First-principles data

Task: estimate the TPSSh result for ZrPtS$_4$ [P2/m] (+0.5% strain applied along the [001] axis).
Answer: theoretical E$_g$ 1.30 eV

Q: What does AM05 give for ordered ScIn$_{0.5}$Ga$_{0.5}$O$_3$ [R3] (+0.75% strain applied along the [11$\bar{2}$0] axis)?
A: The theoretical E$_g$ is 3.21 eV.

Q: What does PBEsol give for Ni$_3$As$_2$Te$_2$ [C2/m]?
A: The theoretical E$_g$ is 0.00 eV.

Q: What does HSE06 give for InAu2Sb [P21/m]?
A: The theoretical E$_g$ is 0.00 eV.

Task: estimate the evGW0@r²SCAN result for ordered SnPbS$_{0.5}$Se$_{1.5}$ [P3m1] (at 4.5 gigapascals).
Answer: theoretical E$_g$ 0.60 eV

Q: What does optB88-vdW give for ordered Hf$_{0.5}$Ti$_{1.5}$Sn [P$\bar{3}$m1] (P$\bar{3}$m1 chemical order, 57% hetero-pairs)?
A: The theoretical E$_g$ is 0.00 eV.

Task: estimate the HSE06 result for In$_4$P$_2$BiSb [Pmm2].
Answer: theoretical E$_g$ 0.00 eV

Q: What does PBEsol+D3(BJ) give for ordered K$_{0.5}$Rb$_{0.5}$SeO$_4$F [P1]?
A: The theoretical E$_g$ is 2.90 eV.

Task: estimate the rev-vdW-DF2 result for Ba$_5$Ga$_5$Sn [P$\bar{6}$m2] (+2.4% (0001) biaxial strain).
Answer: theoretical E$_g$ 0.00 eV

Task: estimate the optPBE-vdW result for YbBi$_2$O$_4$I [P4/mmm] (remark: 4f levels left out).
Answer: theoretical E$_g$ 0.00 eV

Q: What does HSE06 give for triiron boride [Pnma] (uniaxial [001] strain of +1.5%, laterally clamped)?
A: The theoretical E$_g$ is 0.00 eV.

Task: estimate the HSE06 result for cadmium metaborate [I4/m] (-1.2% strain applied along the [001] axis).
Answer: theoretical E$_g$ 4.28 eV